Simulation summary

## Dy3Ni6Al2 (space group Im-3m)
r²SCAN results
remark: 4f levels left out
calculated band gap E_g: 0.00 eV

## lanthanum bismuth nitride La2BiN (space group P4/nmm)
r2SCAN+rVV10 results
volume per atom: 27.5 Å³/atom